Calculated properties

DFT-r2SCAN gives Hg3Zn4S7 (I-4m2) a lowest zone-center optical phonon frequency (negative if imaginary) of 21.61 cm^-1, an average lattice thermal conductivity at 300 K of 2.361 W/mK, a κL perpendicular to c at 300 K of 3.028 W/mK and an isotopically pure lattice thermal conductivity κ_pure at 300 K, averaged over x, y and z of 2.411 W/mK.

r²SCAN+SOC gives Rh2Al2Sn (P-3m1) (using the Rh2In2Sn cell parameters) a density of states N(E) averaged over approximately EF ± 0.2 eV of 0.454 states/eV per atom.